Computed values

Within r²SCAN+rVV10, wurtzite AlN with Mg on 25% of the cation sites and Zr on 25% of the cation sites, with the dopants confined to every second basal plane (stress-free, Al24Mg12Zr12N48 cell) is found to have an effective coordination number (ECN) of Mg of 3.8, a mean interatomic distance from Mg to its bonded neighbors of 2.028 angstrom, an effective coordination number (ECN) of Al of 3.8, a mean interatomic distance from Al to its bonded neighbors of 1.936 angstrom, an effective coordination number (ECN) of Zr of 3.9 and a mean interatomic distance from Zr to its bonded neighbors of 2.040 angstrom. the overall reaction Mo(PF₃)₆(g) + 2 SiH₄(g) = MoSi₂(s) + 6 PF₃(g) + 4 H₂(g) was studied in optB88-vdW//rev-vdW-DF2 (remark: this method missed its lab check, putting depositions too far uphill), where its Gibbs free energy of reaction at 200 °C and 1 bar partial pressure of each gas equals -3.66 eV, its Gibbs free energy of reaction at 300 °C and 1 bar partial pressure of each gas equals -4.68 eV and its Gibbs free energy of reaction at 400 °C and 1 bar partial pressure of each gas equals -5.70 eV. H₂ at Ni-terminated Ni₂Si(100) (δ phase, b < a < c axis convention) precovered by 5.7 SiCl per nm² (in-plane cell area 1.05 nm²) was studied in optB88-vdW//rev-vdW-DF2 (remark: the same calculation in rev-vdW-DF2 missed its lab check on clean surfaces), where its adsorption energy E_ads (negative = bound) equals -0.31 eV and its adsorption energy difference from the bare surface (positive if weaker) equals 0.20 eV. An In atom (bonded to 5 O; 3.63 Å from the defect) at interstitial H (charge +1; as a hydroxyl; nearest metals Ga at 2.4 Å, In at 2.6 Å, Ga at 2.6 Å, In at 2.9 Å and In at 2.9 Å) in a-In–Ga–Zn–O with cation ratio In:Ga:Zn = 3:1:1 was studied in DFT-r2SCAN (remark: such values missed their lab check, which had only other elements; a learned potential made the glass), where its ¹¹⁵In C_Q equals 147 MHz and its EFG tensor asymmetry equals 0.66.